Computed values

AgSiBO<sub>4</sub> (I-4) by DFT (r2SCAN) (remark: without LO-TO splitting) -> highest zone-center phonon frequency 1057 cm⁻¹